Computed values

Formula  Case  Functional  Remark  Result
the reaction MoO(acac)* → Mo(acac)* + O* on Mo(110)  acac: acetylacetonate  RPBE//rev-vdW-DF2  the barrier may be far too high, as the path may not begin at the reactant's lowest pose  activation energy from the adsorbed reactant 0.98 eV
decomposition of adsorbed CH3C(C)CH2 to adsorbed CH2CC and CH3 over the Mo/N-terminated (001) surface of β-Mo2N  -  harmonic transition-state theory on r2SCAN+rVV10//rev-vdW-DF2  the same calculation in rev-vdW-DF2 missed its lab check on barriers  log10 kf(200 °C) in s⁻¹ 3.3; log10 kf(300 °C) in s⁻¹ 5.0; log10 kf(400 °C) in s⁻¹ 6.3
a-Si3N4 with 4.3 NH2/nm² and 4.3 NH/nm²  reaction N-H* + Hf(NMe2)4 → N-Hf(NMe2)3* + HNMe2 (Hf(NMe2)4 = tetrakis(dimethylamido)hafnium) at a full inhibitor layer of methanesulfonic acid (bound by MeSO3H + NH2* → CH3SO3* + NH3; 3.4 per nm²), less one molecule per cell,, in-plane cell area 1.16 nm²  ωB97M-V//r2SCAN+rVV10  not checked against measurements; its edge-sharing tetrahedra may be unusually reactive; one patch of a glass that a learned potential made; the slab has a lower form  energy of the transition state with respect to the separated reactants 0.15 eV; energy barrier with respect to the adsorbed state 1.30 eV; shift of the transition-state energy by the inhibitor, inhibited less uninhibited surface, each at its best site 1.14 eV; reaction energy before product desorption, relative to the separated reactants -0.26 eV; overall energy change of reaction from isolated reactants to isolated products -0.67 eV
zinc-blende SiGe  Ge self-interstitial (Ge_i), an ordered alloy, charge +1, spin 1/2, about Cs symmetry, nucleus: Si with 4 Ge at 2.40 to 2.41 Å, 4.58 Å from the atom with the most spin, mean of 2 alike  DFT-HSE06  this charge is never the stable one; the isotropic part lacks core polarization  A_iso(²⁹Si) -59.4 MHz; ²⁹Si anisotropic hyperfine parameter b (with A∥ = a + 2b) -2.47 MHz